Simulation summary

Compound, Space group, Method, Result
OsPdSb2Zr2, "I-42d, tetragonal", r2SCAN meta-GGA, atomic volume 21.3 Å3/atom
strontium telluride, "P6_3/mmc, hexagonal", r²SCAN+rVV10, electron DOS effective mass 1.1 m_e; conduction band effective density of states Nc at room temperature 2.8e+19 cm^-3; splitting between the lowest and second-lowest conduction bands 1.23 eV; effective mass of holes 0.60 m_e; effective hole mass for density of states calculations 0.92 m_e; valence band effective density of states Nv at room temperature 2.2e+19 cm^-3
Cu8GeMg3, "R3m, rhombohedral", r2SCAN meta-GGA, free-carrier plasma energy without interband screening 4.83 eV; smallest principal Drude plasma energy ħω_p 4.66 eV; energy of the lowest plasmon mode 12.96 eV; LSPR quality factor −ε′/ε″ (λ = 633 nm) 0.64; solar energy absorption of an opaque layer 27 %; visible light transmittance of a 10 nm film 24 %
AgAuBi, P4/nmm, r2SCAN meta-GGA, ε′(633 nm) -18; Im(ε) at 633 nm 14
AlGe2Y2, "Immm, orthorhombic", r2SCAN meta-GGA, orbital-resolved DOS at EF for Y 4d (eV⁻¹ per Y atom) 0.80; orbital-resolved DOS at EF for Al 3p (eV⁻¹ per Al atom) 0.17; orbital-resolved DOS at EF for Ge 4s (eV⁻¹ per Ge atom) 0.024; orbital-resolved DOS at EF for Ge 4p (eV⁻¹ per Ge atom) 0.22
CoPt2, I4/mmm, r2SCAN meta-GGA, ε2 at 0.5 eV excluding the intraband (Drude) term 74; ε2 at 0.75 eV excluding the intraband (Drude) term 68; ε2 at 1 eV excluding the intraband (Drude) term 49; ε2 at 1.25 eV excluding the intraband (Drude) term 47; ε2 at 1.5 eV excluding the intraband (Drude) term 36; ε2 at 2 eV excluding the intraband (Drude) term 23
EuIn6Sc, "P4/mmm, tetragonal", r2SCAN meta-GGA, zz component of the Eu electric-field-gradient tensor in its principal axis system 3.38 ×10²¹ V/m²; Eu quadrupolar asymmetry parameter ηQ 0.00; Eu quadrupolar coupling constant CQ (absolute value) 73.8 MHz; highest-frequency Eu NQR line 22.1 MHz; zz component of the Sc electric-field-gradient tensor in its principal axis system -1.15 ×10²¹ V/m²; Sc quadrupolar asymmetry parameter ηQ 0.00
In2Pd9V, "P4/mmm, tetragonal", r2SCAN meta-GGA, atomic volume 15.5 Å3/atom